DFT results

- HgCd3Te4 [P-4m2, no. 115], (114) surface plane, HgCd3Te4-terminated, with HgCd3Te4 beneath, from the bulk band edges: HSE06 electron affinity 4.49 eV
- BaMn3(P2O7)2 [P21/c, no. 14], (10-1) surface plane, terminated by a half layer of O, with Mn, a half layer of O, a half layer of O, P, a half layer of O and O beneath, from the bulk band edges: HSE06 IP 6.63 eV
- Cs2KVF6 [R-3m, no. 166], (01-12) surface plane, terminated by a half layer of Cs, with F beneath, from the bulk band edges: HSE06 electron affinity 0.58 eV
- 4H-silicon carbide [P63mc, no. 186], P–As defect pair (PC–AsSi): HSE06 (remark: As_Si–P_C(+2) can rearrange into a lower defect; As_Si–P_C(0) can rearrange into a lower defect) charge-state transition level (+2/0) referenced to the VBM 2.52 eV, charge-state transition level (+2/0) under the CBM 0.62 eV
- ScGa2 [Imma, no. 74], (011) surface plane, ScGa-terminated, with Ga beneath: r2SCAN mean tensile surface stress (τ_11 + τ_22)/2 0.8 N/m
- LaY3S6 [P21/m], (30-1) surface, ending in S over 2 S: r2SCAN surface formation energy 0.65 J/m2
- Ca2Ni3 [Cmce, no. 64], (001) surface plane, terminated by a half layer of Ni, with Ca beneath: r2SCAN outward relaxation of surface Ni atoms relative to the slab center -0.23 Å
- kyanite (Al2SiO5) [P-1, no. 2], Ti at the Al position (TiAl), 2i Wyckoff site with reduced coordinates (0.45, 0.7, 0.7): HSE06 ZPL energy for electron capture by the +1 charge state 4.31 eV, structural relaxation energy after a defect of charge +1 captures an electron 1.28 eV, mean phonon energy ħω for electron capture at q = +1 99 meV, lower limit of the Huang-Rhys parameter for electron capture at q = +1 12.9, classical barrier for nonradiative electron capture in the +1 charge state 1.80 eV, emission peak energy for radiative electron capture in charge state +1 3.03 eV
- Ba2As [I4/mmm, no. 139], (001) surface plane, Ba-terminated, with As beneath: r2SCAN+rVV10 surface formation energy 0.50 J/m2
- MgPt5As [P4/mmm], Mg and Pt on each other's sites, charge: 0: r2SCAN antisite pair formation energy (nearby sites) 2.10 eV
- D03-ordered triiron aluminide, (111) surface plane, Fe-terminated, with Fe and Al beneath: r2SCAN work function 3.77 eV
- SnGeS3 [P21/c], Sb on Sn's site, in the growth that favours it most: r2SCAN+rVV10 with HSE06 band edges (remark: further charges may be stable) energy of formation for net charge +1 with the electron chemical potential at the VBM -0.55 eV, energy of formation for net charge 0 with the electron chemical potential at the VBM 0.94 eV, energy of formation for net charge -1 with the electron chemical potential at the VBM 2.14 eV, energy of formation for net charge -2 with the electron chemical potential at the VBM 3.73 eV, energy of formation for net charge -3 with the electron chemical potential at the VBM 4.80 eV